Task: estimate the r2SCAN on HSE06 geometries result for a Re interstitial in diamond cubic Si (Fd3̄m) (charge -1, spin 1, about Td symmetry, nucleus: Si with 4 Si at 2.31 to 2.35 Å, 4.76 Å from the atom with the most spin, mean of 4 alike) (remark: sensitive to the k-mesh; the isotropic part lacks core polarization).
Answer: isotropic hyperfine interaction with the ²⁹Si nucleus 6.77 MHz and b(²⁹Si) (A∥ = a + 2b) 0.45 MHz

Task: estimate the r2SCAN on HSE06 geometries result for Mn on Si's site in 4H-SiC (P63mc) (4H polytype, charge +1, spin 1, on the hexagonal site of Si, about C3v symmetry, nucleus: Si with 4 C at 1.88 to 1.90 Å, 3.1 Å from the atom with the most spin, mean of 9 alike) (remark: may be spin-contaminated; the isotropic part lacks core polarization).
Answer: isotropic hyperfine interaction with the ²⁹Si nucleus -14.0 MHz and b(²⁹Si) (A∥ = a + 2b) -1.22 MHz

Task: estimate the DD-PBE0 on HSE06 geometries result for Mg incorporated on the Si sublattice next to a H interstitial in β-Si₃N₄ (charge 0, spin 1/2, about Cs symmetry, nucleus: Si with 4 N at 1.73 to 1.74 Å, 3.33 Å from the atom with the most spin, mean of 2 alike) (remark: the isotropic part lacks core polarization).
Answer: isotropic hyperfine interaction with the ²⁹Si nucleus 3.68 MHz and b(²⁹Si) (A∥ = a + 2b) -0.60 MHz